Computed values

* Fe3Al8 (C2/c), (001) surface, ending in Al over Fe, Al and Al: r²SCAN change in distance of the outermost Al atoms from the slab midplane on relaxation -0.03 Å
* alpha-La<sub>2</sub>S<sub>3</sub>, O replacing S, 4c lattice site at (0.01, 0.25, 0.39) in reduced coordinates: r2SCAN+rVV10 with HSE06 band edges donor level (+/0) above E<sub>v</sub> 0.26 eV, donor level (+/0) below E<sub>c</sub> 1.47 eV
* Ba2AgTeO6 (I4/m), (101) surface, ending in O over Ba, O and O and, on the other side, ending in Ag over O: r²SCAN average surface formation energy 0.88 J m⁻², E − E<sub>VBM</sub> of occupied surface states 0.13 eV, mean tensile surface stress averaged over in-plane directions 0.2 N/m
* Ga<sub>4</sub>GeSb<sub>2</sub>Te (I-42m), B replacing Ge: r2SCAN+rVV10 with HSE06 band edges acceptor level (0/-) above E<sub>v</sub> 0.01 eV, acceptor level (0/-) below E<sub>c</sub> 0.90 eV